DFT results

| Compound | Space group | Case | experiment | Theory | Formation enthalpy [eV per atom] |
|---|---|---|---|---|---|
| orthorhombic CsCuS₄ | #19 | - | - | r2SCAN+rVV10 | -0.55 |
| In7Sb25S48 | Cm | no spin | - | HSE06+D3 | -0.28 |
| YWN2 | Pnma | - | - | r2SCAN | -1.25 |
| TlAc3O6 | Cmc21 | - | - | r2SCAN | -2.94 |
| hexagonal dimolybdenum nitride | #194 | - | Mo2N (phase not stated): formation enthalpy = -19.5 kcal/mol (298.15 K, combustion calorimetry) | r2SCAN | -0.34 |
| orthorhombic ZrTaN₃ | #73 | - | - | r2SCAN | -1.54 |
| orthorhombic BeB₂C₂ | #59 | - | - | r2SCAN | -0.15 |
| rhombohedral strontium hexafluorosilicate | #166 | - | - | r2SCAN+rVV10 | -3.86 |